[r2SCAN+rVV10] TiO2 in the rutile structure, (110) film at +2% biaxial strain, space group Ima2 (remark: not checked against measurements): mean bond length of Ti = 1.959 Å, shortest bond of Ti = 1.850 Å, effective coordination number of Ti = 5.7, largest displacement of Ti from its ideal site = 0.17 Å, largest displacement of O from its ideal site = 0.02 Å
[r2SCAN+rVV10] α-PbO2-type TiO2 with 1 Y for Ti and 1 Ta for Ti in 16 formula units, lowest arrangement found, stress-free, space group P1 (remark: not checked against measurements; the α-PbO2-type cell's phonons weren't tested): mean bond length of Ti = 1.940 Å, effective coordination number of Ti = 5.4, mean bond length of Ta = 1.980 Å, effective coordination number of Ta = 5.7, mean bond length of Y = 2.200 Å, effective coordination number of Y = 5.8
[r2SCAN+rVV10] α-PbO2-type TiO2 with 2 Al substituted for Ti and 1 O vacancy per 16 formula units, space group P1, fully optimized lattice, most stable atomic arrangement found (remark: not checked against measurements; the α-PbO2-type cell's phonons weren't tested): mean bond length of Ti = 1.935 Å, effective coordination number of Ti = 5.4, mean bond length of Al = 1.841 Å, effective coordination number of Al = 4.9
[r2SCAN+rVV10] TiO2 in the anatase structure with 1 interstitial Mg accompanying 1 Mg-for-Ti substitution per 8 formula units, space group P1, fully optimized lattice, most stable atomic arrangement found (remark: not checked against measurements): mean bond length of Ti = 1.945 Å, effective coordination number of Ti = 5.7, mean bond length of Mg = 2.007 Å, effective coordination number of Mg = 5.4
[r2SCAN+rVV10] anatase TiO2 with 1 Be for Ti and 2 Sb for Ti in 8 formula units, lowest arrangement found, stress-free, space group P1 (remark: not checked against measurements): mean bond length of Ti = 1.938 Å, effective coordination number of Ti = 5.6, mean bond length of Sb = 1.970 Å, effective coordination number of Sb = 5.9, mean bond length of Be = 1.572 Å, effective coordination number of Be = 3
[r2SCAN+rVV10] rutile TiO2 with 2 Ca for Ti and 2 O vacancies in 8 formula units, lowest arrangement found, stress-free, space group Ima2 (remark: not checked against measurements; the rutile cell is probably only metastable; the rutile cell is partly reconstructed): mean bond length of Ti = 1.884 Å, shortest bond of Ti = 1.783 Å, effective coordination number of Ti = 4.7, largest displacement of Ti from its ideal site = 0.51 Å, mean bond length of Ca = 2.363 Å, shortest bond of Ca = 2.300 Å
[r2SCAN+rVV10] anatase TiO2 co-doped with 1 Y on Ti and 1 Cl on O sites per 16 formula units, cell relaxed to zero stress, most favorable configuration found, in space group Pm (remark: not checked against measurements): mean bond length of Ti = 1.944 Å, shortest bond of Ti = 1.809 Å, effective coordination number of Ti = 5.6, largest displacement of Ti from its ideal site = 0.26 Å, mean bond length of Y = 2.187 Å, shortest bond of Y = 2.116 Å
[r2SCAN+rVV10] TiO2 (anatase, 8 f.u.) with Ti partially replaced by 1 La and 1 P, space group P1, fully optimized lattice, most stable atomic arrangement found (remark: not checked against measurements; the anatase cell is probably only metastable; the anatase cell is partly reconstructed): mean bond length of Ti = 1.905 Å, effective coordination number of Ti = 5, mean bond length of La = 2.429 Å, effective coordination number of La = 6, mean bond length of P = 1.537 Å, effective coordination number of P = 4